DFT results

When the Al3Cu2NiZr3(10-10) surface (P-62m) (16.9 Å film) is calculated with HSE, the work function is 3.27 eV.

We ran r²SCAN on Y substituting for Hf in a sheet of HfTeSe4 (25% Y) and found that its work function is 6.05 eV.

When the CsCl-type ScZn(110) surface (9.3 Å film) is calculated with r²SCAN, the work function is 3.87 eV.

When the (110) surface of CoNi2Sn4 (C2/m) (3.8 Å film) is calculated with HSE (remark: doubtful), the work function is 4.52 eV.

We ran r²SCAN on the Ag2Mg3Rh(10-10) surface (P-3m1) (11.8 Å film) and found that its work function is 3.73 eV.

We ran r²SCAN on the ordered InP0.2As0.8(100) surface (I4/mmm) (4.0 Å film) and found that its work function is 4.72 eV.

We ran HSE on the Hf3N3Zr(11-20) surface (R3m) (4.8 Å film) and found that its work function is 3.37 eV.

We ran HSE on the InV2(110) surface (I4/mmm) (8.9 Å film) and found that its work function is 4.56 eV.

When the AuNb4(001) surface (C2/m) (16.2 Å film) is calculated with LDA, the work function is 3.63 eV.

We ran HSEsol on the copper(10-11) surface (R-3m) (10.8 Å film) and found that its work function is 4.65 eV. As measured, Cu (Fm-3m) has a work function of 4.46 eV (mean of literature values, contact potential).

We ran HSE on the Au2Mg4Ni(10-10) surface (R-3m) (6.4 Å film) and found that its work function is 3.60 eV.

When the (110) surface of Sc5Al3 (P4/mmm) (8.8 Å film) is calculated with HSE, the work function is 3.30 eV.

We ran HSE on the PtRh2Ru(100) surface (I-4m2) (5.7 Å film) and found that its work function is 5.01 eV.

When the (10-11) surface of Mg2Sc2Ag3 (R-3m) (8.1 Å film) is calculated with rev-vdW-DF2, the work function is 3.74 eV.

We ran GGA-PBEsol on the SiTaV(100) surface (P4/nmm) (8.8 Å film) and found that its work function is 4.45 eV.

When the GeMoPt2Si2(010) surface (Pmc21) (9.3 Å film) is calculated with HSE, the work function is 4.11 eV.

When the (100) surface of PdAu (Pmma) (7.0 Å film) is calculated with HSE (remark: doubtful: the k-mesh, or the interpolation on it, may be too coarse), the work function is 5.33 eV.

We ran TASK on the (001) surface of La2NiAu2 (C2/m) (10.5 Å film) and found that its work function is 2.10 eV.

We ran N12 on the (110) surface of ZrNi5Al4 (P4/mmm) (4.1 Å film) and found that its work function is 4.13 eV.

We ran r²SCAN on the AuNb2(100) surface (P4/nmm) (5.0 Å film) and found that its work function is 3.81 eV.

When the GaRhZn2(010) surface (P21/m) (8.3 Å film) is calculated with GGA-PBEsol, the work function is 4.67 eV.

We ran HSEsol on the B2 CuGd(110) surface (9.7 Å film) and found that its work function is 3.14 eV.

We ran N12 on the InPtTh(10-10) surface (P-62m) (6.5 Å film) and found that its work function is 2.76 eV.

We ran GGA-PBEsol on the Ag4AuPd(010) surface (C2/m) (8.1 Å film) and found that its work function is 4.61 eV.